Simulation summary

r2SCAN on r2SCAN+rVV10 geometries gives the reaction Al-O + H2 → Al-H + H-O of one molecule with one Al-O bond in non-crystalline Zr2Al2O7 (local geometry of one site picked for a low-energy final state: 1.81 Å bond from the attacked Al (5 O ligands) to the leaving O (bound to 2 Al and 1 Zr, angles to the bond 104° and 136°)) (remark: not checked against measurements; a learned potential made the glass; the search is unsure in glasses with a metal) a relative energy ΔE of the reactant complex (free gas + empty glass = 0) of 1.05 eV.

r2SCAN+rVV10 gives the reaction Nb-O + HF → Nb-F + H-O of one molecule with one Nb-O bond in non-crystalline Nb2O5 (at a typical Nb–O–Nb linkage of 136°, breaking bond 1.83 Å, target Nb bonded to 5 O, leaving O to 2 Nb) (remark: not checked against measurements; a learned potential made the glass; the search is unsure in glasses with a metal) a relative energy ΔE of the reactant complex (free gas + empty glass = 0) of -0.60 eV.

PBE0-D3(BJ) on r2SCAN+rVV10 geometries predicts that the reaction P-O + CH3OH → P-OCH3 + H-O of one molecule with one P-O bond in glassy phosphosilicate network of composition Si32P4O74 with 0.125 P atoms per Si (at a typical P–O–P linkage of 132°, breaking bond 1.58 Å, target P bonded to 4 O, leaving O to 2 P) (remark: not checked against measurements; the glass is a bond-switching model) has a relative energy ΔE of the reactant complex (free gas + empty glass = 0) of -0.22 eV.

rev-vdW-DF2 on r2SCAN+rVV10 geometries gives the reaction Si-O + NH3 → Si-NH2 + H-O of one molecule with one Si-O bond in compacted amorphous SiO2 (at a typical Si–O–Si linkage of 137°, breaking bond 1.62 Å, target Si bonded to 4 O, leaving O to 2 Si) (remark: not checked against measurements; the glass is a bond-switching model; other bonds change too) a relative energy ΔE of the reactant complex (free gas + empty glass = 0) of 0.06 eV.

r2SCAN+rVV10 gives the reaction Si-O + HBr → Si-Br + H-O of one molecule with one Si-O bond in amorphous SiO2 containing one OH for every six silicon atoms (simulated as Si36O75H6) (at a typical Si–O–Si linkage of 170°, breaking bond 1.61 Å, target Si bonded to 4 O, leaving O to 2 Si) (remark: not checked against measurements; the glass is a bond-switching model) a relative energy ΔE of the reactant complex (free gas + empty glass = 0) of -0.22 eV.

r2SCAN on r2SCAN+rVV10 geometries predicts that the reaction C=C + NH3 → C(NH2)-CH of one molecule with one C=C bond in C96H54 model of a-C:H at 36 at% H (chosen C=C bond of 1.32 Å (attacked C: 3 C neighbours, other C: 3 C neighbours at 116° and 126° to the bond)) (remark: not checked against measurements; the glass is a bond-switching model) has a relative energy ΔE of the reactant complex (free gas + empty glass = 0) of -0.21 eV.

r2SCAN on r2SCAN+rVV10 geometries predicts that the reaction La-O + CH3OH → La-OCH3 + H-O of one molecule with one La-O bond in non-crystalline La2Si2O7 (for cleavage of one 2.16 Å bond chosen for its low transition- and final-state energies, with attack on La bound to 6 O and the leaving O bridging 3 La at 127° and 138° to the cleaved bond) (remark: not checked against measurements; a learned potential made the glass; other bonds change too; the search is unsure in glasses with a metal; the starting state may be no true minimum) has a relative energy ΔE of the reactant complex (free gas + empty glass = 0) of -0.60 eV.

PBE0-D3(BJ) on r2SCAN+rVV10 geometries predicts that the reaction Si-O + HBr → Si-Br + H-O of one molecule with one Si-O bond in Si30C10O55H30 supercell representing OSG (SiCOH) with 1 terminal methyl per 3 Si (at a typical Si–O–Si linkage of 138°, breaking bond 1.61 Å, target Si bonded to 4 O, leaving O to 2 Si) (remark: not checked against measurements; the glass is a bond-switching model) has a relative energy ΔE of the reactant complex (free gas + empty glass = 0) of -0.48 eV.

rev-vdW-DF2 on r2SCAN+rVV10 geometries predicts that the reaction Si-H + NH3 → Si-NH2 + H2 of one molecule with one Si-H bond in hydrogenated amorphous silicon, with 10% H (modelled as H12Si108) (at one 1.5 Å bond picked for a low transition state, with the attacked Si bonded to H at 1.50, Si at 2.32, Si at 2.36 and Si at 2.37 Å, and the leaving H to 1 Si) (remark: not checked against measurements; a learned potential made the glass; some cells of the glass have a lower form) has a relative energy ΔE of the reactant complex (free gas + empty glass = 0) of -0.11 eV.

rev-vdW-DF2 on r2SCAN+rVV10 geometries predicts that the reaction Ge-Ge + HF → Ge-F + H-Ge of one molecule with one Ge-Ge bond in amorphous GeSe (at one 2.5 Å bond picked for a low product, with the attacked Ge bonded to 3 Se and 1 Ge, and the leaving Ge to 4 Ge at angles of 82°, 107° and 112° to the bond) (remark: not checked against measurements; a learned potential made the glass) has a relative energy ΔE of the reactant complex (free gas + empty glass = 0) of 0.15 eV.

r2SCAN on r2SCAN+rVV10 geometries predicts that the reaction B-O + HBr → B-Br + H-O of one molecule with one B-O bond in B/P co-doped amorphous silica (3 B and 2 P per 14 Si, Si28B6P4O75 supercell) (one typical scissile bond of 1.35 Å, first coordination shell of the attacked B: 3 O, of the leaving O: 1 B and 1 Si subtending 142°) (remark: not checked against measurements; the glass is a bond-switching model) has a relative energy ΔE of the reactant complex (free gas + empty glass = 0) of 0.25 eV.

r2SCAN+rVV10 predicts that the reaction Si-Si + CH3OH → Si-OCH3 + H-Si of one molecule with one Si-Si bond in hydrogenated amorphous silicon carbide (SiC:H) with 42% H (modelled as Si40C44H60) (at one 2.39 Å bond picked for a low transition state, with the attacked Si bonded to 2 C and 2 Si, and the leaving Si to 1 H, 2 C and 1 Si at angles of 98°, 116° and 116° to the bond) (remark: not checked against measurements; the glass is a bond-switching model) has a relative energy ΔE of the reactant complex (free gas + empty glass = 0) of 0.17 eV.